First-principles data

formula; space group; system; theory; remark; result
Pt₂B (platinum boride); No. 194; +3.38% shear, axes [0001] and [112̄0]; rev-vdW-DF2; without LO-TO splitting; highest Γ-point phonon frequency 529 1/cm
CaMo₂O₅ (calcium molybdenum oxide); No. 11; +3% (100) biaxial strain; r²SCAN; -; "largest Ca–ligand distance in the first coordination shell 2.461 Å; out-of-plane strain normal to (100) -3.251 %"
PbMnBr2I2; C2/m; on the lattice of PbCdBr2I2; r2SCAN+rVV10; -; largest local spin magnetic moment μ_spin 4.608 Bohr magnetons
Ta2ZrN3; Ima2; on the lattice of Ta2NbN3; PBEsol; -; "dimensionless electron–phonon coupling λel-ph 0.260; mean free path of electrons at 300 K 9.487 nm"
ordered Sn₀.₂₅Si₀.₇₅; No. 156; -; r²SCAN; -; volume 23.5 Å³/atom
Si2CGe; I-42d; -2.25% biaxial strain in the (001) plane, other dimensions held; HSE06; -; calculated minimum direct band gap 1.256 eV
C₃BrN; No. 11; -; HSE06+D3; -; "unit-cell edge length a 5.294 Å; length of lattice vector b 6.486 Å; cell length c 5.969 Å; density ρ 2.115 g/cm³; mean nearest-neighbor separation 1.300 Å; angle between the a and c axes of the conventional cell 95.18 degrees"
Mg-Al compound MgAl; No. 47; -; r²SCAN; -; "dimensionless electron–phonon coupling λel-ph 0.413; mean free path of electrons at 300 K 16.92 nm"
AgAlO2; P63/mmc; -; r2SCAN+D4; -; heat of formation -2.27 eV atom⁻¹
Sr-Mg-Cu-Ag compound SrMgCu₂Ag₂; No. 164; -; PET-OMAD-S (machine-learned potential); -; "arithmetic mean of the Voigt and Reuss shear moduli 21.66 GPa; modulus of elasticity (Hill average) 57.57 GPa; C11 108.7 GPa; C12 64.53 GPa; C13 27.80 GPa; C33 73.12 GPa"
Mg-Sr-Rh compound MgSrRh₄; No. 216; -; PET-OMAD-S (machine-learned potential); -; "aggregate compressional wave velocity VP 4.504 km/s; speed of sound (shear waves, polycrystal) 1.507 km/s; Debye temperature ΘD from the average sound velocity 198.3 K"
Lu-In compound Lu₂In; No. 194; with the lattice vectors of Y₂In; PBEsol; -; calculated energy gap 0.00 eV
Y₄In₃GaSe₂ (yttrium indium gallium selenide); No. 6; +1.6% [010] uniaxial strain; r²SCAN; -; "unit-cell edge length a 7.501 Å; length of lattice vector b 4.409 Å; cell length c 8.012 Å; density ρ 6.106 g/cm³; mean nearest-neighbor separation 2.833 Å; min. In–1NN distance 2.609 Å"
Nb-Cr-Fe compound Nb₂CrFe; No. 225; -; PBEsol; -; "νH 0.336; aggregate compressional wave velocity VP 6.300 km/s; speed of sound (shear waves, polycrystal) 3.134 km/s; Debye temperature ΘD from the average sound velocity 434.5 K"
Hf2RuSi2; Immm; -; r²SCAN; -; calculated energy gap 0.00 eV
Al₂In₂PAsSb₂; No. 42; +1% [100] uniaxial strain; r²SCAN; -; "energy relative to the unstrained structure 0.745 meV atom⁻¹; σ (uniaxial, tension positive) 0.848 GPa"